ordered Zr0.5Ti0.5Si [No. 31], at 7.5 GPa by PET-OMat-S (machine-learned potential) → cell volume per atom 15.6 Å3/atom
KNaGeAs2 [No. 46] by PBE → longest As–neighbour distance in the first coordination sphere 2.493 angstrom
sodium superoxide [No. 136] by rSCAN → D(E) averaged from about 0.2 eV below to about 0.2 eV above E_F 1.445 states/eV per atom
aluminum [No. 225], -3.6% biaxial strain in the (110) plane, other dimensions held by SevenNet-0 (machine-learned potential) → ΔE vs. the undeformed cell 26.86 meV/atom, average of the two in-plane principal stresses (tension taken as positive) -7.961 GPa
InBPAs [No. 6] by MACE-MPA-0 (machine-learned potential) → Debye temperature derived from elastic moduli 266.3 K
AlVC2 [No. 156] by PET-OMat-S (machine-learned potential) → elastic stiffness constant C44 61.97 GPa
Ga3In2N5 [R-3m] by MACE-MPA-0 (machine-learned potential) → cell volume per atom 11.0 Å3/atom
Mg2GaVP4 [No. 82], +2% biaxial strain in the (100) plane, other dimensions held by PET-OMAD-S (machine-learned potential) → lowest q = 0 optical phonon frequency ν_opt (minus sign if imaginary) 96.03 cm^-1